Simulation summary

Task: estimate the r2SCAN meta-GGA result for CaPd4Ag8 in I4/mmm.
Answer: Ca 3d PDOS at EF (states/eV/Ca atom) 0.18, Pd 4d PDOS at EF (states/eV/Pd atom) 0.23 and Ag 4d PDOS at EF (states/eV/Ag atom) 0.041

Task: estimate the r2SCAN meta-GGA result for CaPdAlSi2 in I-4m2.
Answer: Ca 3d PDOS at EF (states/eV/Ca atom) 0.23, Pd 4d PDOS at EF (states/eV/Pd atom) 0.16, Al 3p PDOS at EF (states/eV/Al atom) 0.087 and Si 3p PDOS at EF (states/eV/Si atom) 0.22

Q: What does r2SCAN+rVV10 give for Y2PdTe in R3m?
A: The Y 4d PDOS at EF (states/eV/Y atom) is 0.47, the Pd 4d PDOS at EF (states/eV/Pd atom) is 0.061, the Te 5s PDOS at EF (states/eV/Te atom) is 0.004 and the Te 5p PDOS at EF (states/eV/Te atom) is 0.056.

Q: What does r2SCAN meta-GGA give for ScMg3Ir8 in P3m1?
A: The Sc 3d PDOS at EF (states/eV/Sc atom) is 0.28 and the Ir 5d PDOS at EF (states/eV/Ir atom) is 0.70.

Q: What does r2SCAN meta-GGA give for RhPt2Zn6 in C2/m?
A: The Rh 4d PDOS at EF (states/eV/Rh atom) is 0.39, the Pt 5d PDOS at EF (states/eV/Pt atom) is 0.16 and the Zn 3d PDOS at EF (states/eV/Zn atom) is 0.007.

Q: What does r2SCAN meta-GGA give for La3InSi in Fmm2?
A: The La 5d PDOS at EF (states/eV/La atom) is 0.70, the La 4f PDOS at EF (states/eV/La atom) is 0.062, the In 5s PDOS at EF (states/eV/In atom) is 0.017, the In 5p PDOS at EF (states/eV/In atom) is 0.27 and the Si 3p PDOS at EF (states/eV/Si atom) is 0.15.

Task: estimate the r2SCAN meta-GGA result for Y4SnGe2 in I-42d.
Answer: Y 4d PDOS at EF (states/eV/Y atom) 0.13, Sn 5s PDOS at EF (states/eV/Sn atom) 0.001, Sn 5p PDOS at EF (states/eV/Sn atom) 0.011, Ge 4s PDOS at EF (states/eV/Ge atom) 0.001 and Ge 4p PDOS at EF (states/eV/Ge atom) 0.008

Q: What does r2SCAN meta-GGA give for Ti2Al in P6_3/mmc?
A: The Ti 3d PDOS at EF (states/eV/Ti atom) is 1.33 and the Al 3p PDOS at EF (states/eV/Al atom) is 0.17.

Q: What does r2SCAN meta-GGA give for ScMn2Pd8 in C2/m?
A: The Sc 3d PDOS at EF (states/eV/Sc atom) is 0.26, the Mn 3d PDOS at EF (states/eV/Mn atom) is 0.15 and the Pd 4d PDOS at EF (states/eV/Pd atom) is 0.19.

Q: What does r2SCAN meta-GGA give for Mg2Zn in P6_222?
A: The Zn 3d PDOS at EF (states/eV/Zn atom) is 0.006.

Task: estimate the r2SCAN meta-GGA result for SrZn2F7 in Cmmm.
Answer: Sr 4d PDOS at EF (states/eV/Sr atom) 0.005, Zn 3d PDOS at EF (states/eV/Zn atom) 0.40 and F 2p PDOS at EF (states/eV/F atom) 0.41

Q: What does r2SCAN meta-GGA give for RuPtAl2 in P4/mmm?
A: The Ru 4d PDOS at EF (states/eV/Ru atom) is 0.21, the Pt 5d PDOS at EF (states/eV/Pt atom) is 0.083 and the Al 3p PDOS at EF (states/eV/Al atom) is 0.085.

Q: What does r2SCAN+rVV10 give for NaPu5Br12 in C2/m?
A: The Pu 6d PDOS at EF (states/eV/Pu atom) is 0.054, the Pu 5f PDOS at EF (states/eV/Pu atom) is 2.22 and the Br 4p PDOS at EF (states/eV/Br atom) is 0.027.

Task: estimate the r2SCAN meta-GGA result for Y2CoGe3 in Pmm2.
Answer: Y 4d PDOS at EF (states/eV/Y atom) 0.38, Co 3d PDOS at EF (states/eV/Co atom) 0.61, Ge 4s PDOS at EF (states/eV/Ge atom) 0.024 and Ge 4p PDOS at EF (states/eV/Ge atom) 0.16

Task: estimate the r2SCAN meta-GGA result for LaPd4Ag2 in I4/mmm.
Answer: La 5d PDOS at EF (states/eV/La atom) 0.56, La 4f PDOS at EF (states/eV/La atom) 0.048, Pd 4d PDOS at EF (states/eV/Pd atom) 0.24 and Ag 4d PDOS at EF (states/eV/Ag atom) 0.072

Q: What does r2SCAN meta-GGA give for Mn2O2Se in I4/mmm?
A: The Mn 3d PDOS at EF (states/eV/Mn atom) is 0.22, the O 2p PDOS at EF (states/eV/O atom) is 0.14 and the Se 4p PDOS at EF (states/eV/Se atom) is 0.36.

Q: What does r2SCAN meta-GGA give for YSbS in P4/nmm?
A: The Y 4d PDOS at EF (states/eV/Y atom) is 0.036, the Sb 5s PDOS at EF (states/eV/Sb atom) is 0.037, the Sb 5p PDOS at EF (states/eV/Sb atom) is 0.13 and the S 3p PDOS at EF (states/eV/S atom) is 0.008.

Q: What does r2SCAN meta-GGA give for BaRhSn in C2/m?
A: The Ba 5d PDOS at EF (states/eV/Ba atom) is 0.22, the Rh 4d PDOS at EF (states/eV/Rh atom) is 0.47, the Sn 5s PDOS at EF (states/eV/Sn atom) is 0.015 and the Sn 5p PDOS at EF (states/eV/Sn atom) is 0.48.

Task: estimate the r2SCAN meta-GGA result for BaCaGe3 in Cmcm.
Answer: Ba 5d PDOS at EF (states/eV/Ba atom) 0.31, Ca 3d PDOS at EF (states/eV/Ca atom) 0.30, Ge 4s PDOS at EF (states/eV/Ge atom) 0.042 and Ge 4p PDOS at EF (states/eV/Ge atom) 0.35

Task: estimate the r2SCAN meta-GGA result for Zr4GaC2As in P-6m2.
Answer: Zr 4d PDOS at EF (states/eV/Zr atom) 0.63, Ga 4s PDOS at EF (states/eV/Ga atom) 0.020, Ga 4p PDOS at EF (states/eV/Ga atom) 0.22, C 2p PDOS at EF (states/eV/C atom) 0.074, As 4s PDOS at EF (states/eV/As atom) 0.008 and As 4p PDOS at EF (states/eV/As atom) 0.35

Task: estimate the r2SCAN meta-GGA result for Fe6Ni5Rh in Cmmm.
Answer: Fe 3d PDOS at EF (states/eV/Fe atom) 0.74, Ni 3d PDOS at EF (states/eV/Ni atom) 0.44 and Rh 4d PDOS at EF (states/eV/Rh atom) 0.46

Q: What does r2SCAN meta-GGA give for Hf2Fe2Al in Cmmm?
A: The Hf 5d PDOS at EF (states/eV/Hf atom) is 0.53, the Fe 3d PDOS at EF (states/eV/Fe atom) is 0.64 and the Al 3p PDOS at EF (states/eV/Al atom) is 0.21.

Q: What does r2SCAN+rVV10 give for Ba12P6N in R-3?
A: The Ba 5d PDOS at EF (states/eV/Ba atom) is 0.48, the P 3p PDOS at EF (states/eV/P atom) is 0.075 and the N 2p PDOS at EF (states/eV/N atom) is 0.017.

Task: estimate the r2SCAN meta-GGA result for TaNbS in P4/nmm.
Answer: Ta 5d PDOS at EF (states/eV/Ta atom) 0.69, Nb 4d PDOS at EF (states/eV/Nb atom) 0.94 and S 3p PDOS at EF (states/eV/S atom) 0.15